Simulation summary

DFT (r2SCAN) gives FePt2 in Immm a Fermi-level density of states of 0.57 per eV per atom.
DFT (r2SCAN) predicts that Sc$_6$Mg$_5$In in Cmmm, No. 65 has a Fermi-level density of states of 0.90 per eV per atom.
DFT (r2SCAN) gives HoCo2B2 in I4/mmm a Fermi-level density of states of 0.29 per eV per atom.
DFT (r2SCAN) predicts that Gd$_{16}$Ir$_4$In$_4$O in F$\bar{4}$3m, No. 216 has a Fermi-level density of states of 0.62 per eV per atom.
DFT (r2SCAN) predicts that Lu$_5$Ge$_3$ in P6$_3$/mcm, No. 193 has a Fermi-level density of states of 0.43 per eV per atom.
r2SCAN+rVV10 gives Ba$_3$SrAs$_3$ in P2$_1$3, No. 198 a Fermi-level density of states of 1.09 per eV per atom.
r2SCAN+rVV10 predicts that B2 PbSe has a Fermi-level density of states of 0.31 per eV per atom.
DFT (r2SCAN) predicts that PaIrPd2 in P4/mmm has a Fermi-level density of states of 0.21 per eV per atom.
DFT (r2SCAN) gives Au4In3Sn in Pmm2 a Fermi-level density of states of 0.30 per eV per atom.
DFT (r2SCAN) gives Sr2MgPd3Ge4 in P-4m2 a Fermi-level density of states of 0.48 per eV per atom.
DFT (r2SCAN) predicts that TiTa$_{14}$Ru in Cmmm, No. 65 has a Fermi-level density of states of 1.09 per eV per atom.
DFT (r2SCAN) gives PrAuPb in P6$_3$/mmc, No. 194 a Fermi-level density of states of 0.30 per eV per atom.
DFT (r2SCAN) gives MgHfZnGa in Pmmm a Fermi-level density of states of 0.30 per eV per atom.
r2SCAN+U gives Ni$_2$ScSnO$_6$ in R3, No. 146 a Fermi-level density of states of 0.19 per eV per atom.
DFT (r2SCAN) gives Mn$_3$RhPt$_{12}$ in P4/mmm, No. 123 a Fermi-level density of states of 0.84 per eV per atom.
r2SCAN+U predicts that BiWO$_4$ in Cmcm, No. 63 has a Fermi-level density of states of 0.082 per eV per atom.
r2SCAN+rVV10 predicts that Ca$_8$Bi$_3$Sb$_3$ in C2, No. 5 has a Fermi-level density of states of 0.66 per eV per atom.
DFT (r2SCAN) gives CsCl-type LiAg in Pm-3m a Fermi-level density of states of 0.28 per eV per atom.
DFT (r2SCAN) predicts that Ba5Mg19Si12 in P-62m has a Fermi-level density of states of 0.033 per eV per atom.
DFT (r2SCAN) predicts that Fe$_3$Ni$_7$ in C2/m, No. 12 has a Fermi-level density of states of 0.60 per eV per atom.
DFT (r2SCAN) predicts that Sr$_3$Ca$_2$Ag$_4$ in C2/m, No. 12 has a Fermi-level density of states of 0.66 per eV per atom.
DFT (r2SCAN) predicts that HfV2H4 in I41/a has a Fermi-level density of states of 0.44 per eV per atom.
DFT (r2SCAN) predicts that Cu$_5$Au$_4$Ga in P$\bar{1}$, No. 2 has a Fermi-level density of states of 0.29 per eV per atom.
DFT (r2SCAN) predicts that FeNiP6 in C2/m has a Fermi-level density of states of 0.039 per eV per atom.